Calculated properties

When Li impurity in ZrB₂ (zirconium diboride) (#191) (Δμ_i ≤ 0 and vacancy E_f ≥ 0 as the only bounds on the rich limits, no limits from other compounds) is calculated with optB86b-vdW on r2SCAN geometries (remark: not checked against measurements; may not be converged with the cell's size; this route is in doubt), the activation energy for interstitial diffusion at equilibrium under Zr-rich conditions, referenced to the most stable site is 3.61 eV and the activation energy for interstitial diffusion at equilibrium under B-rich conditions, referenced to the most stable site is 6.77 eV.
When Ga impurity in Ta₄N₅ (#87) (Δμ_i ≤ 0 and vacancy E_f ≥ 0 as the only bounds on the rich limits, no limits from other compounds) is calculated with optB86b-vdW on r2SCAN geometries (remark: not checked against measurements; this route is in doubt), the activation energy for interstitial diffusion at equilibrium under Ta-rich conditions, referenced to the most stable site is 4.43 eV and the activation energy for interstitial diffusion at equilibrium under N-rich conditions, referenced to the most stable site is 6.22 eV.
When Mn impurity in V₂N (divanadium nitride) (#162) (Δμ_i ≤ 0 and vacancy E_f ≥ 0 as the only bounds on the rich limits, no limits from other compounds) is calculated with r2SCAN meta-GGA (remark: not checked against measurements; this route is in doubt), the activation energy for interstitial diffusion at equilibrium under V-rich conditions, referenced to the most stable site is 4.32 eV and the activation energy for interstitial diffusion at equilibrium under N-rich conditions, referenced to the most stable site is 5.96 eV.
We ran r2SCAN meta-GGA on In impurity in NbSi₂ (niobium disilicide) (#180) (Δμ_i ≤ 0 and vacancy E_f ≥ 0 as the only bounds on the rich limits, no limits from other compounds) (remark: not checked against measurements) and found that its activation energy for interstitial diffusion at equilibrium under Nb-rich conditions, referenced to the most stable site is 5.74 eV and its activation energy for interstitial diffusion at equilibrium under Si-rich conditions, referenced to the most stable site is 4.94 eV.
We ran PBEsol on r2SCAN geometries on Ag impurity in RhSi (rhodium silicide) (#62) (Δμ_i ≤ 0 and vacancy E_f ≥ 0 as the only bounds on the rich limits, no limits from other compounds) (remark: not checked against measurements) and found that its activation energy for interstitial diffusion at equilibrium under Rh-rich conditions, referenced to the most stable site is 3.11 eV and its activation energy for interstitial diffusion at equilibrium under Si-rich conditions, referenced to the most stable site is 4.39 eV.
When dissolved Fe in Mo3Si (Pm-3n) (rich limits set by the pure elements or spontaneous vacancies, ignoring other compounds) is calculated with r2SCAN meta-GGA (remark: not checked against measurements), the activation energy for interstitial diffusion at equilibrium under Mo-rich conditions, referenced to the most stable site is 5.86 eV and the activation energy for interstitial diffusion at equilibrium under Si-rich conditions, referenced to the most stable site is 5.57 eV.
When Ga impurity in WC (tungsten carbide) (#187) (Δμ_i ≤ 0 and vacancy E_f ≥ 0 as the only bounds on the rich limits, no limits from other compounds) is calculated with optB86b-vdW on r2SCAN geometries (remark: not checked against measurements), the activation energy for interstitial diffusion at equilibrium under W-rich conditions, referenced to the most stable site is 5.28 eV and the activation energy for interstitial diffusion at equilibrium under C-rich conditions, referenced to the most stable site is 5.77 eV.
We ran optB86b-vdW on r2SCAN geometries on Pt impurity in Ni₃Si (trinickel silicide) (#221) (Δμ_i ≤ 0 and vacancy E_f ≥ 0 as the only bounds on the rich limits, no limits from other compounds) (remark: not checked against measurements) and found that its activation energy for interstitial diffusion at equilibrium under Ni-rich conditions, referenced to the most stable site is 4.49 eV and its activation energy for interstitial diffusion at equilibrium under Si-rich conditions, referenced to the most stable site is 5.09 eV.